a learned potential, on slabs that it relaxed and DFT didn't predicts that RuSb2O6 (space group P42/mnm) (face: (0 0 1)) has a ⟨γ⟩_Wulff (MLIP-relaxed slabs, not DFT-relaxed) of 1.04 J/m², a Wulff area fraction of the main facet family from slabs relaxed with a machine-learning potential but not with DFT of 54 %, a flatness of the equilibrium crystal shape from slabs relaxed with a machine-learning potential rather than DFT of 1, an elongation of the Wulff construction from slabs optimized with a machine learning interatomic potential but not with DFT of 1.26, a sphericity of the equilibrium crystal shape from slabs relaxed with a machine-learning potential rather than DFT of 0.95 and an A({001})/A_total in the Wulff construction (slabs relaxed by MLIP only, not DFT) of 1 %. a learned potential, on slabs that it relaxed and DFT didn't predicts that hexagonal Mg (space group No. 187) has a ⟨γ⟩_Wulff (MLIP-relaxed slabs, not DFT-relaxed) of 0.58 J/m², a Wulff area fraction of the main facet family from slabs relaxed with a machine-learning potential but not with DFT of 34 %, a flatness of the equilibrium crystal shape from slabs relaxed with a machine-learning potential rather than DFT of 1.51, an elongation of the Wulff construction from slabs optimized with a machine learning interatomic potential but not with DFT of 1 and a sphericity of the equilibrium crystal shape from slabs relaxed with a machine-learning potential rather than DFT of 0.91. a learned potential, on slabs that it relaxed and DFT didn't predicts that rhombohedral La2O3 (space group No. 166) has a ⟨γ⟩_Wulff (MLIP-relaxed slabs, not DFT-relaxed) of 0.88 J/m², a Wulff area fraction of the main facet family from slabs relaxed with a machine-learning potential but not with DFT of 50 %, a flatness of the equilibrium crystal shape from slabs relaxed with a machine-learning potential rather than DFT of 2.23, an elongation of the Wulff construction from slabs optimized with a machine learning interatomic potential but not with DFT of 1 and a sphericity of the equilibrium crystal shape from slabs relaxed with a machine-learning potential rather than DFT of 0.82. a learned potential, on slabs that it relaxed and DFT didn't predicts that CsCu2NbSe2S2 (space group P-4) has a ⟨γ⟩_Wulff (MLIP-relaxed slabs, not DFT-relaxed) of 0.25 J/m², a Wulff area fraction of the main facet family from slabs relaxed with a machine-learning potential but not with DFT of 75 %, a flatness of the equilibrium crystal shape from slabs relaxed with a machine-learning potential rather than DFT of 1, an elongation of the Wulff construction from slabs optimized with a machine learning interatomic potential but not with DFT of 2.14 and a sphericity of the equilibrium crystal shape from slabs relaxed with a machine-learning potential rather than DFT of 0.79. a learned potential, on slabs that it relaxed and DFT didn't predicts that hexagonal Ca2La3Si3 (space group No. 193) (face: (0 0 1)) has a ⟨γ⟩_Wulff (MLIP-relaxed slabs, not DFT-relaxed) of 1.03 J/m², a Wulff area fraction of the main facet family from slabs relaxed with a machine-learning potential but not with DFT of 26 %, a flatness of the equilibrium crystal shape from slabs relaxed with a machine-learning potential rather than DFT of 1.2, an elongation of the Wulff construction from slabs optimized with a machine learning interatomic potential but not with DFT of 1, a sphericity of the equilibrium crystal shape from slabs relaxed with a machine-learning potential rather than DFT of 0.97 and an A({001})/A_total in the Wulff construction (slabs relaxed by MLIP only, not DFT) of 7 %. a learned potential, on slabs that it relaxed and DFT didn't gives monoclinic Ta20Si13 (space group No. 15) a ⟨γ⟩_Wulff (MLIP-relaxed slabs, not DFT-relaxed) of 2.58 J/m², a Wulff area fraction of the main facet family from slabs relaxed with a machine-learning potential but not with DFT of 24 %, a flatness of the equilibrium crystal shape from slabs relaxed with a machine-learning potential rather than DFT of 1.32, an elongation of the Wulff construction from slabs optimized with a machine learning interatomic potential but not with DFT of 1.01 and a sphericity of the equilibrium crystal shape from slabs relaxed with a machine-learning potential rather than DFT of 0.95. a learned potential, on slabs that it relaxed and DFT didn't predicts that tetragonal Cu3O4 (space group No. 128) has a ⟨γ⟩_Wulff (MLIP-relaxed slabs, not DFT-relaxed) of 0.94 J/m², a Wulff area fraction of the main facet family from slabs relaxed with a machine-learning potential but not with DFT of 52 %, a flatness of the equilibrium crystal shape from slabs relaxed with a machine-learning potential rather than DFT of 1, an elongation of the Wulff construction from slabs optimized with a machine learning interatomic potential but not with DFT of 1.25 and a sphericity of the equilibrium crystal shape from slabs relaxed with a machine-learning potential rather than DFT of 0.91. a learned potential, on slabs that it relaxed and DFT didn't gives orthorhombic LaTi3Bi4 (space group No. 69) a ⟨γ⟩_Wulff (MLIP-relaxed slabs, not DFT-relaxed) of 0.87 J/m², a Wulff area fraction of the main facet family from slabs relaxed with a machine-learning potential but not with DFT of 41 %, a flatness of the equilibrium crystal shape from slabs relaxed with a machine-learning potential rather than DFT of 1.72, an elongation of the Wulff construction from slabs optimized with a machine learning interatomic potential but not with DFT of 1.03 and a sphericity of the equilibrium crystal shape from slabs relaxed with a machine-learning potential rather than DFT of 0.88. a learned potential, on slabs that it relaxed and DFT didn't predicts that rhombohedral Rb3SrIO6 (space group No. 167) has a ⟨γ⟩_Wulff (MLIP-relaxed slabs, not DFT-relaxed) of 0.50 J/m², a Wulff area fraction of the main facet family from slabs relaxed with a machine-learning potential but not with DFT of 76 %, a flatness of the equilibrium crystal shape from slabs relaxed with a machine-learning potential rather than DFT of 1, an elongation of the Wulff construction from slabs optimized with a machine learning interatomic potential but not with DFT of 2.87 and a sphericity of the equilibrium crystal shape from slabs relaxed with a machine-learning potential rather than DFT of 0.82. a learned potential, on slabs that it relaxed and DFT didn't gives orthorhombic CaTi4Sn3O12 (space group No. 59) a ⟨γ⟩_Wulff (MLIP-relaxed slabs, not DFT-relaxed) of 0.90 J/m², a Wulff area fraction of the main facet family from slabs relaxed with a machine-learning potential but not with DFT of 36 %, a flatness of the equilibrium crystal shape from slabs relaxed with a machine-learning potential rather than DFT of 1.22, an elongation of the Wulff construction from slabs optimized with a machine learning interatomic potential but not with DFT of 1.09 and a sphericity of the equilibrium crystal shape from slabs relaxed with a machine-learning potential rather than DFT of 0.88. a learned potential, on slabs that it relaxed and DFT didn't gives cubic Zr3SnC (space group No. 221) a ⟨γ⟩_Wulff (MLIP-relaxed slabs, not DFT-relaxed) of 1.83 J/m², a Wulff area fraction of the main facet family from slabs relaxed with a machine-learning potential but not with DFT of 50 %, a flatness of the equilibrium crystal shape from slabs relaxed with a machine-learning potential rather than DFT of 1, an elongation of the Wulff construction from slabs optimized with a machine learning interatomic potential but not with DFT of 1 and a sphericity of the equilibrium crystal shape from slabs relaxed with a machine-learning potential rather than DFT of 0.95. a learned potential, on slabs that it relaxed and DFT didn't gives trigonal BeCN2 (space group No. 165) a ⟨γ⟩_Wulff (MLIP-relaxed slabs, not DFT-relaxed) of 0.56 J/m², a Wulff area fraction of the main facet family from slabs relaxed with a machine-learning potential but not with DFT of 82 %, a flatness of the equilibrium crystal shape from slabs relaxed with a machine-learning potential rather than DFT of 1, an elongation of the Wulff construction from slabs optimized with a machine learning interatomic potential but not with DFT of 4.14 and a sphericity of the equilibrium crystal shape from slabs relaxed with a machine-learning potential rather than DFT of 0.75. a learned potential, on slabs that it relaxed and DFT didn't gives hexagonal CaNi4O8 (space group No. 194) a ⟨γ⟩_Wulff (MLIP-relaxed slabs, not DFT-relaxed) of 1.23 J/m², a Wulff area fraction of the main facet family from slabs relaxed with a machine-learning potential but not with DFT of 33 %, a flatness of the equilibrium crystal shape from slabs relaxed with a machine-learning potential rather than DFT of 1.14, an elongation of the Wulff construction from slabs optimized with a machine learning interatomic potential but not with DFT of 1 and a sphericity of the equilibrium crystal shape from slabs relaxed with a machine-learning potential rather than DFT of 0.95. a learned potential, on slabs that it relaxed and DFT didn't gives cubic Li2SO4 (space group No. 227) a ⟨γ⟩_Wulff (MLIP-relaxed slabs, not DFT-relaxed) of 0.14 J/m², a Wulff area fraction of the main facet family from slabs relaxed with a machine-learning potential but not with DFT of 100 %, a flatness of the equilibrium crystal shape from slabs relaxed with a machine-learning potential rather than DFT of 1, an elongation of the Wulff construction from slabs optimized with a machine learning interatomic potential but not with DFT of 1 and a sphericity of the equilibrium crystal shape from slabs relaxed with a machine-learning potential rather than DFT of 0.90. a learned potential, on slabs that it relaxed and DFT didn't gives tetragonal Rb2NaNbF6 (space group No. 139) a ⟨γ⟩_Wulff (MLIP-relaxed slabs, not DFT-relaxed) of 0.46 J/m², a Wulff area fraction of the main facet family from slabs relaxed with a machine-learning potential but not with DFT of 38 %, a flatness of the equilibrium crystal shape from slabs relaxed with a machine-learning potential rather than DFT of 1, an elongation of the Wulff construction from slabs optimized with a machine learning interatomic potential but not with DFT of 1.03 and a sphericity of the equilibrium crystal shape from slabs relaxed with a machine-learning potential rather than DFT of 0.95. a learned potential, on slabs that it relaxed and DFT didn't gives NdAgOS (space group P4/nmm) (face: (0 0 1)) a ⟨γ⟩_Wulff (MLIP-relaxed slabs, not DFT-relaxed) of 0.94 J/m², a Wulff area fraction of the main facet family from slabs relaxed with a machine-learning potential but not with DFT of 68 %, a flatness of the equilibrium crystal shape from slabs relaxed with a machine-learning potential rather than DFT of 1.14, an elongation of the Wulff construction from slabs optimized with a machine learning interatomic potential but not with DFT of 1, a sphericity of the equilibrium crystal shape from slabs relaxed with a machine-learning potential rather than DFT of 0.91 and an A({001})/A_total in the Wulff construction (slabs relaxed by MLIP only, not DFT) of 3 %. a learned potential, on slabs that it relaxed and DFT didn't gives monoclinic CsIn2Te4 (space group No. 12) a ⟨γ⟩_Wulff (MLIP-relaxed slabs, not DFT-relaxed) of 0.23 J/m², a Wulff area fraction of the main facet family from slabs relaxed with a machine-learning potential but not with DFT of 34 %, a flatness of the equilibrium crystal shape from slabs relaxed with a machine-learning potential rather than DFT of 1.2, an elongation of the Wulff construction from slabs optimized with a machine learning interatomic potential but not with DFT of 1.68 and a sphericity of the equilibrium crystal shape from slabs relaxed with a machine-learning potential rather than DFT of 0.86. a learned potential, on slabs that it relaxed and DFT didn't predicts that diamond cubic Si (space group Fd-3m) has a ⟨γ⟩_Wulff (MLIP-relaxed slabs, not DFT-relaxed) of 1.77 J/m², a Wulff area fraction of the main facet family from slabs relaxed with a machine-learning potential but not with DFT of 30 %, a flatness of the equilibrium crystal shape from slabs relaxed with a machine-learning potential rather than DFT of 1, an elongation of the Wulff construction from slabs optimized with a machine learning interatomic potential but not with DFT of 1 and a sphericity of the equilibrium crystal shape from slabs relaxed with a machine-learning potential rather than DFT of 0.98. a learned potential, on slabs that it relaxed and DFT didn't gives trigonal Zr3In2N2 (space group No. 164) a ⟨γ⟩_Wulff (MLIP-relaxed slabs, not DFT-relaxed) of 1.23 J/m², a Wulff area fraction of the main facet family from slabs relaxed with a machine-learning potential but not with DFT of 42 %, a flatness of the equilibrium crystal shape from slabs relaxed with a machine-learning potential rather than DFT of 1.78, an elongation of the Wulff construction from slabs optimized with a machine learning interatomic potential but not with DFT of 1 and a sphericity of the equilibrium crystal shape from slabs relaxed with a machine-learning potential rather than DFT of 0.85. a learned potential, on slabs that it relaxed and DFT didn't predicts that hexagonal KNiV3O9 (space group No. 188) has a ⟨γ⟩_Wulff (MLIP-relaxed slabs, not DFT-relaxed) of 0.51 J/m², a Wulff area fraction of the main facet family from slabs relaxed with a machine-learning potential but not with DFT of 74 %, a flatness of the equilibrium crystal shape from slabs relaxed with a machine-learning potential rather than DFT of 1.4, an elongation of the Wulff construction from slabs optimized with a machine learning interatomic potential but not with DFT of 1 and a sphericity of the equilibrium crystal shape from slabs relaxed with a machine-learning potential rather than DFT of 0.92. a learned potential, on slabs that it relaxed and DFT didn't gives monoclinic Cs12Br13 (space group No. 12) a ⟨γ⟩_Wulff (MLIP-relaxed slabs, not DFT-relaxed) of 0.14 J/m², a Wulff area fraction of the main facet family from slabs relaxed with a machine-learning potential but not with DFT of 54 %, a flatness of the equilibrium crystal shape from slabs relaxed with a machine-learning potential rather than DFT of 2.5, an elongation of the Wulff construction from slabs optimized with a machine learning interatomic potential but not with DFT of 1.05 and a sphericity of the equilibrium crystal shape from slabs relaxed with a machine-learning potential rather than DFT of 0.79. a learned potential, on slabs that it relaxed and DFT didn't predicts that hexagonal CsHf2GeTe2 (space group No. 194) (face: (0 0 1)) has a ⟨γ⟩_Wulff (MLIP-relaxed slabs, not DFT-relaxed) of 0.63 J/m², a Wulff area fraction of the main facet family from slabs relaxed with a machine-learning potential but not with DFT of 51 %, a flatness of the equilibrium crystal shape from slabs relaxed with a machine-learning potential rather than DFT of 1.53, an elongation of the Wulff construction from slabs optimized with a machine learning interatomic potential but not with DFT of 1, a sphericity of the equilibrium crystal shape from slabs relaxed with a machine-learning potential rather than DFT of 0.88 and an A({001})/A_total in the Wulff construction (slabs relaxed by MLIP only, not DFT) of 40 %. a learned potential, on slabs that it relaxed and DFT didn't predicts that tetragonal K2Zn13S14 (space group No. 115) has a ⟨γ⟩_Wulff (MLIP-relaxed slabs, not DFT-relaxed) of 0.37 J/m², a Wulff area fraction of the main facet family from slabs relaxed with a machine-learning potential but not with DFT of 56 %, a flatness of the equilibrium crystal shape from slabs relaxed with a machine-learning potential rather than DFT of 3.26, an elongation of the Wulff construction from slabs optimized with a machine learning interatomic potential but not with DFT of 1 and a sphericity of the equilibrium crystal shape from slabs relaxed with a machine-learning potential rather than DFT of 0.73. a learned potential, on slabs that it relaxed and DFT didn't gives rhombohedral Sn4As3 (space group No. 166) a ⟨γ⟩_Wulff (MLIP-relaxed slabs, not DFT-relaxed) of 0.61 J/m², a Wulff area fraction of the main facet family from slabs relaxed with a machine-learning potential but not with DFT of 37 %, a flatness of the equilibrium crystal shape from slabs relaxed with a machine-learning potential rather than DFT of 1.13, an elongation of the Wulff construction from slabs optimized with a machine learning interatomic potential but not with DFT of 1 and a sphericity of the equilibrium crystal shape from slabs relaxed with a machine-learning potential rather than DFT of 0.95. a learned potential, on slabs that it relaxed and DFT didn't predicts that cubic Ba4As3 (space group No. 220) (face: (1 0 0)) has a ⟨γ⟩_Wulff (MLIP-relaxed slabs, not DFT-relaxed) of 0.45 J/m², a Wulff area fraction of the main facet family from slabs relaxed with a machine-learning potential but not with DFT of 50 %, a flatness of the equilibrium crystal shape from slabs relaxed with a machine-learning potential rather than DFT of 1, an elongation of the Wulff construction from slabs optimized with a machine learning interatomic potential but not with DFT of 1, a sphericity of the equilibrium crystal shape from slabs relaxed with a machine-learning potential rather than DFT of 0.92 and an A({100})/A_total in the Wulff construction (slabs relaxed by MLIP only, not DFT) of 50 %. a learned potential, on slabs that it relaxed and DFT didn't gives α-Y2TiO5 a ⟨γ⟩_Wulff (MLIP-relaxed slabs, not DFT-relaxed) of 1.17 J/m², a Wulff area fraction of the main facet family from slabs relaxed with a machine-learning potential but not with DFT of 52 %, a flatness of the equilibrium crystal shape from slabs relaxed with a machine-learning potential rather than DFT of 1.23, an elongation of the Wulff construction from slabs optimized with a machine learning interatomic potential but not with DFT of 1.07 and a sphericity of the equilibrium crystal shape from slabs relaxed with a machine-learning potential rather than DFT of 0.87. a learned potential, on slabs that it relaxed and DFT didn't predicts that tetragonal Mg5Zn2NiO8 (space group No. 123) (face: (0 0 1)) has a ⟨γ⟩_Wulff (MLIP-relaxed slabs, not DFT-relaxed) of 1.07 J/m², a Wulff area fraction of the main facet family from slabs relaxed with a machine-learning potential but not with DFT of 65 %, a flatness of the equilibrium crystal shape from slabs relaxed with a machine-learning potential rather than DFT of 1.08, an elongation of the Wulff construction from slabs optimized with a machine learning interatomic potential but not with DFT of 1, a sphericity of the equilibrium crystal shape from slabs relaxed with a machine-learning potential rather than DFT of 0.81 and an A({001})/A_total in the Wulff construction (slabs relaxed by MLIP only, not DFT) of 35 %. a learned potential, on slabs that it relaxed and DFT didn't gives La4Ni13Br (space group R-3m) a ⟨γ⟩_Wulff (MLIP-relaxed slabs, not DFT-relaxed) of 0.71 J/m², a Wulff area fraction of the main facet family from slabs relaxed with a machine-learning potential but not with DFT of 67 %, a flatness of the equilibrium crystal shape from slabs relaxed with a machine-learning potential rather than DFT of 4.02, an elongation of the Wulff construction from slabs optimized with a machine learning interatomic potential but not with DFT of 1 and a sphericity of the equilibrium crystal shape from slabs relaxed with a machine-learning potential rather than DFT of 0.68. a learned potential, on slabs that it relaxed and DFT didn't predicts that monoclinic CsV2Sb2 (space group No. 12) has a ⟨γ⟩_Wulff (MLIP-relaxed slabs, not DFT-relaxed) of 0.17 J/m², a Wulff area fraction of the main facet family from slabs relaxed with a machine-learning potential but not with DFT of 81 %, a flatness of the equilibrium crystal shape from slabs relaxed with a machine-learning potential rather than DFT of 8.55, an elongation of the Wulff construction from slabs optimized with a machine learning interatomic potential but not with DFT of 1.06 and a sphericity of the equilibrium crystal shape from slabs relaxed with a machine-learning potential rather than DFT of 0.47. a learned potential, on slabs that it relaxed and DFT didn't gives cubic InGa3Sb4 (space group No. 215) a ⟨γ⟩_Wulff (MLIP-relaxed slabs, not DFT-relaxed) of 0.67 J/m², a Wulff area fraction of the main facet family from slabs relaxed with a machine-learning potential but not with DFT of 90 %, a flatness of the equilibrium crystal shape from slabs relaxed with a machine-learning potential rather than DFT of 1, an elongation of the Wulff construction from slabs optimized with a machine learning interatomic potential but not with DFT of 1 and a sphericity of the equilibrium crystal shape from slabs relaxed with a machine-learning potential rather than DFT of 0.93. a learned potential, on slabs that it relaxed and DFT didn't predicts that tetragonal YZrBi (space group No. 139) has a ⟨γ⟩_Wulff (MLIP-relaxed slabs, not DFT-relaxed) of 1.23 J/m², a Wulff area fraction of the main facet family from slabs relaxed with a machine-learning potential but not with DFT of 31 %, a flatness of the equilibrium crystal shape from slabs relaxed with a machine-learning potential rather than DFT of 1.26, an elongation of the Wulff construction from slabs optimized with a machine learning interatomic potential but not with DFT of 1 and a sphericity of the equilibrium crystal shape from slabs relaxed with a machine-learning potential rather than DFT of 0.94. a learned potential, on slabs that it relaxed and DFT didn't gives monoclinic InSnTe3 (space group No. 11) a ⟨γ⟩_Wulff (MLIP-relaxed slabs, not DFT-relaxed) of 0.31 J/m², a Wulff area fraction of the main facet family from slabs relaxed with a machine-learning potential but not with DFT of 45 %, a flatness of the equilibrium crystal shape from slabs relaxed with a machine-learning potential rather than DFT of 2.14, an elongation of the Wulff construction from slabs optimized with a machine learning interatomic potential but not with DFT of 1.04 and a sphericity of the equilibrium crystal shape from slabs relaxed with a machine-learning potential rather than DFT of 0.81.